First-principles data

Q: What does PBEsol give for SnSi3CGe3 (space group Cm) ((100) biaxial strain, ε = +1.5%)?
A: The distance from tin to the furthest atom in its first coordination sphere is 2.320 Å and the ε⊥ (normal to the (100) plane) is -0.565 %.

Task: estimate the PBEsol result for CaCuZrO4 (space group I4mm) (remark: doubtful).
Answer: D(E) averaged from about 0.2 eV below to about 0.2 eV above EF 0.094 states/eV per atom